## zircon-type hafnium(IV) silicate, titanium replacing hafnium (Ti_{Hf}), charge -2, spin 1, about Cs symmetry, nucleus: O with 1 Si at 1.60 Å, 1 Hf at 2.05 Å and 1 Ti at 2.30 Å, 2.3 Å from the atom with the most spin, mean of 2 alike
PBEsol on HSE06 geometries results
¹⁷O isotropic hyperfine coupling constant: -0.79 MHz
uniaxial hyperfine constant b of the oxygen-17 nucleus (A∥ = a + 2b): 0.33 MHz
¹⁷O nuclear quadrupole coupling e²Qq/h: -2.96 MHz
net spin within the atom's Voronoi cell: 0.018 electrons

## monoclinic zirconium(IV) oxide, gold replacing zirconium (Au_{Zr}), charge +2, spin 1/2, about C1 symmetry, nucleus: O with 1 Au at 2.04 Å and 3 Zr at 2.19 to 2.42 Å, 2.71 Å from the atom with the most spin
DFT-HSE06 results
¹⁷O isotropic hyperfine coupling constant: -4.08 MHz
uniaxial hyperfine constant b of the oxygen-17 nucleus (A∥ = a + 2b): -4.45 MHz
¹⁷O nuclear quadrupole coupling e²Qq/h: -8.34 MHz
EFG asymmetry parameter η: 0.19
net spin within the atom's Voronoi cell: 0.024 electrons
l = 0 projected spin population in the atom's PAW sphere: 0.001 electrons

## α-aluminum(III) oxide (space group R-3c, #167), germanium–zinc defect pair (Ge_{Al}–Zn_{Al}), charge -1, spin 1/2, about C3 symmetry, nucleus: O with 3 Al at 1.82 to 1.93 Å and 1 Ge at 2.07 Å, 2.07 Å from the atom with the most spin, mean of 3 alike
DD-PBE0 on HSE06 geometries results
remark: this charge is never the stable one
¹⁷O isotropic hyperfine coupling constant: -136 MHz
uniaxial hyperfine constant b of the oxygen-17 nucleus (A∥ = a + 2b): -19.2 MHz
¹⁷O nuclear quadrupole coupling e²Qq/h: 2.42 MHz
net spin within the atom's Voronoi cell: 0.118 electrons

## HfZrO4 (hafnium zirconate) (space group Pc, #7), manganese replacing hafnium (Mn_{Hf}), polar orthorhombic phase, Hf and Zr in alternate (001) planes, charge -1, spin 2, about C1 symmetry, nucleus: O with 1 Mn at 1.97 Å, 1 Hf at 2.07 Å and 1 Zr at 2.20 Å, 1.97 Å from the atom with the most spin
DFT-HSE06 results
¹⁷O isotropic hyperfine coupling constant: 0.23 MHz
uniaxial hyperfine constant b of the oxygen-17 nucleus (A∥ = a + 2b): 2.01 MHz
net spin within the atom's Voronoi cell: -0.011 electrons
l = 0 projected spin population in the atom's PAW sphere: -0.001 electrons
atomic p spin population ρ_p (PAW sphere): -0.025 electrons

## orthorhombic HfO2 (hafnium(IV) oxide) (space group Pca21, #29), silicon–titanium defect pair (Si_{Hf}–Ti_{Hf}), charge -3, spin 3/2, about C1 symmetry, nucleus: O with 1 Si at 1.67 Å, 1 Hf at 2.11 Å and 1 Ti at 2.20 Å, 2.2 Å from the atom with the most spin
DFT-HSE06 results
remark: a state with opposed spins is lower; the ground state is unsure; the electron may be partly the host's own
¹⁷O isotropic hyperfine coupling constant: -13.5 MHz
uniaxial hyperfine constant b of the oxygen-17 nucleus (A∥ = a + 2b): -2.98 MHz
net spin within the atom's Voronoi cell: 0.090 electrons
l = 0 projected spin population in the atom's PAW sphere: 0.004 electrons
atomic p spin population ρ_p (PAW sphere): 0.041 electrons

## bixbyite diindium trioxide, carbon–titanium defect pair (C_{O}–Ti_{In}), charge +2, spin 1/2, on the In site with 6 O at a mean 2.19 Å, about C1 symmetry, nucleus: O with 4 In at 2.11 to 2.25 Å, 3.45 Å from the atom with the most spin
DFT-HSE06 results
¹⁷O isotropic hyperfine coupling constant: -10.1 MHz
uniaxial hyperfine constant b of the oxygen-17 nucleus (A∥ = a + 2b): -3.75 MHz
¹⁷O nuclear quadrupole coupling e²Qq/h: 1.79 MHz
EFG asymmetry parameter η: 0.50
net spin within the atom's Voronoi cell: 0.024 electrons
l = 0 projected spin population in the atom's PAW sphere: 0.001 electrons

## beta-Ga2O3 (space group C2/m), Be on Ga's site next to Zr on Ga's site, charge +1, spin 1/2, on the Ga site with 4 O at a mean 1.84 Å and the Ga site with 6 O at a mean 2.00 Å, about C1 symmetry, nucleus: O with 1 Be at 1.60 Å and 2 Ga at 1.83 to 1.94 Å, 2.66 Å from the atom with the most spin
DFT-HSE06 results
¹⁷O isotropic hyperfine coupling constant: -3.28 MHz
uniaxial hyperfine constant b of the oxygen-17 nucleus (A∥ = a + 2b): -4.38 MHz
¹⁷O nuclear quadrupole coupling e²Qq/h: 5.56 MHz
EFG asymmetry parameter η: 0.43
net spin within the atom's Voronoi cell: 0.023 electrons
l = 0 projected spin population in the atom's PAW sphere: 0.001 electrons

## α-quartz silicon(IV) oxide, gallium–gallium defect pair (Ga_{Si}–Ga_{Si}), charge -1, spin 1/2, about C1 symmetry, nucleus: O with 2 Ga at 1.90 to 1.92 Å, with the most spin
r²SCAN on HSE06 geometries results
remark: in a test radical the isotropic part was over 25% off the all-electron value
¹⁷O isotropic hyperfine coupling constant: -103 MHz
uniaxial hyperfine constant b of the oxygen-17 nucleus (A∥ = a + 2b): -132 MHz

## orthorhombic Si2N2O (disilicon dinitride oxide) (space group Cmc21, #36), aluminum–oxygen defect pair (Al_{Si}–O_{N}), charge +1, spin 1/2, about C1 symmetry, nucleus: O with 2 Si at 1.61 to 1.64 Å, 2.72 Å from the atom with the most spin
DD-PBE0 on HSE06 geometries results
¹⁷O isotropic hyperfine coupling constant: -4.12 MHz
uniaxial hyperfine constant b of the oxygen-17 nucleus (A∥ = a + 2b): -5.23 MHz
¹⁷O nuclear quadrupole coupling e²Qq/h: -5.43 MHz
net spin within the atom's Voronoi cell: 0.027 electrons

## zincite (zinc monoxide), chromium replacing zinc (Cr_{Zn}), charge +1, spin 3/2, about Cs symmetry, nucleus: O with 1 Cr at 1.91 Å and 3 Zn at 1.99 to 2.04 Å, 1.91 Å from the atom with the most spin, mean of 2 alike
PBEsol on HSE06 geometries results
¹⁷O isotropic hyperfine coupling constant: -9.69 MHz
uniaxial hyperfine constant b of the oxygen-17 nucleus (A∥ = a + 2b): -1.51 MHz
¹⁷O nuclear quadrupole coupling e²Qq/h: 0.55 MHz
net spin within the atom's Voronoi cell: 0.046 electrons

## C-type yttrium sesquioxide, germanium–vacancy defect pair (Ge_{Y}–V_{Y}), charge -1, spin 1/2, on the Y site with 6 O at a mean 2.28 Å and the Y site with 6 O at a mean 2.28 Å, about C1 symmetry, nucleus: O with 1 Ge at 1.81 Å and 3 Y at 2.49 to 2.67 Å, 2.68 Å from the atom with the most spin
PBEsol on HSE06 geometries results
remark: this charge is never the stable one
¹⁷O isotropic hyperfine coupling constant: -8.74 MHz
uniaxial hyperfine constant b of the oxygen-17 nucleus (A∥ = a + 2b): -17.1 MHz
¹⁷O nuclear quadrupole coupling e²Qq/h: -5.69 MHz
net spin within the atom's Voronoi cell: 0.108 electrons

## rutile germanium(IV) oxide (space group P42/mnm, #136), palladium replacing germanium (Pd_{Ge}), charge -1, spin 1/2, about C2h symmetry, nucleus: O with 3 Ge at 1.84 to 1.90 Å, 4.4 Å from the atom with the most spin, mean of 2 alike
PBEsol on HSE06 geometries results
¹⁷O isotropic hyperfine coupling constant: -26.5 MHz
uniaxial hyperfine constant b of the oxygen-17 nucleus (A∥ = a + 2b): -2.36 MHz
¹⁷O nuclear quadrupole coupling e²Qq/h: 7.41 MHz
net spin within the atom's Voronoi cell: 0.016 electrons